Calculated properties

Q: What does B3LYP-D4/C-PCM give for the second intermediate in the aqueous cleavage of the Hf-O bond of Hf(OH)3-OY(OH)2(H2O) (a cluster model of doped or mixed HfO2) by HF2⁻ (3 further explicit waters, etchant at 1 mol/L, a path on which the metal first binds the new group; at this point: with the bond whole and a new group other than water on the metal)?
A: The Hf(central)–O(leaving) bond length is 2.126 Å.

Q: What does ωB97X-D3(BJ) give for the reaction of Hf(OH)2Cl2 with H2O to form Hf(OH)3Cl and HCl in the gas phase?
A: The r(Hf–O) for the bond formed in the first product is 1.92 Å, the Mayer bond order of the first product's new hafnium–oxygen bond is 1.04, the q_Hf (Hirshfeld, product 1) is 0.83 e, the length of the new hydrogen–chlorine bond in the second reaction product is 1.28 Å and the Mayer bond index for the H-Cl bond formed in the second product is 0.99.

Q: What does B3LYP-D4/C-PCM give for the intermediate in the aqueous cleavage of the Hf-O bond of Hf(OH)3-OHf(OH)3 (a cluster model of HfO2) by F⁻ (4 further explicit waters, etchant at 1 mol/L, a path on which the metal first binds the new group; at this point: with the bond whole and a new group other than water on the metal)?
A: The Hf(central)–O(leaving) bond length is 2.183 Å, the Hf-F bond length (entering group) is 2.028 Å and the angle between the newly bound group and the leaving group at the reaction center is 92 deg.